{"compound": "mcconnellite (CrCuO2)", "method": "r2SCAN", "density [g cm⁻³]": 5.66, "ΔE vs. competing phases [meV atom⁻¹]": -47, "energy of cohesion [eV/atom]": 5.03}
{"compound": "SrLa7Zr6N14", "space_group": "R-3", "system": "compare: mixture", "method": "RPBE", "V_RPBE [A^3/atom]": 15.48, "energy of formation E_f at the RPBE level [eV/atom]": -1.263}
{"compound": "Bi2SiO4S", "space_group": "Pca21", "method": "HSE06", "computed lowest direct bandgap [eV]": 3.28, "computed band gap with SOC [eV]": 2.58, "density [g cm⁻³]": 6.59, "ΔE vs. competing phases [meV atom⁻¹]": 88}
{"compound": "ThP2O7", "space_group": "No. 63", "method": "r2SCAN", "energy gain on self-trapping of an excess electron [eV]": 1.22, "depth of the electron polaron state below the conduction band minimum [eV]": 2.52, "depth of the small electron polaron state localised on thorium [eV]": 2.52}
{"compound": "MgLiB3C3", "space_group": "No. 182", "method": "HSE06", "computed lowest direct bandgap [eV]": 1.70}
{"compound": "Fe2Th2I", "space_group": "No. 194", "method": "r2SCAN", "density [g cm⁻³]": 8.85, "ΔE vs. competing phases [meV atom⁻¹]": 26, "energy of cohesion [eV/atom]": 4.86, "electronic DOS g(EF) [per eV per atom]": 0.45}
{"compound": "Ir2PrB2", "space_group": "No. 70", "system": "(111) surface", "method": "RPBE", "remark": "on (111), nearest to B", "dissociation barrier of adsorbed N2 (RPBE) [eV]": 1.40, "activation barrier Ea for dissociating gaseous N2 on the surface, calculated with the RPBE functional [eV]": 1.21, "dissociative chemisorption energy of N2 with fragments on neighbouring sites at the RPBE level [eV]": -0.56, "transition-state energy ETS for dissociative adsorption of N2 with the RPBE functional [eV]": 1.21}
{"compound": "VHfSi2", "space_group": "No. 55", "method": "r2SCAN", "cell volume per atom [A^3/atom]": 15.2}
{"compound": "GaIn2ScN4", "space_group": "No. 31", "system": "neutral Ga vacancy (VGa)", "method": "r2SCAN", "change in net spin moment caused by a single vacancy [Bohr magnetons]": 1}
{"compound": "cubic perovskite CdCsF3", "space_group": "No. 221", "method": "G0W0@r2SCAN, before the exciton", "computed Eg (G0W0, no excitonic correction) [eV]": 7.02}
{"compound": "Rh2BaSb2", "space_group": "No. 139", "method": "r2SCAN+rVV10", "total magnetic moment per atom [Bohr magnetons per atom]": 0.00}
{"compound": "ZnHgMg30Se31", "space_group": "No. 8", "method": "HSE06", "computed band gap with SOC [eV]": 2.32}